| Compound | Space group | Case | Functional | Remark | Result |
|---|---|---|---|---|---|
| CO2 | R-3m | at 6 GPa | DD-PBE0 | doubtful: the step to a band edge, which was taken from another method's bands, may not hold here | calculated bandgap energy 11.35 eV |
| Li2Al2Te3Se | C2 | - | HSE06 hybrid DFT | - | mean bond length at the Se site for 4-fold coordination 2.497 angstrom; mean bond length at the Te site for 4-fold coordination 2.692 angstrom |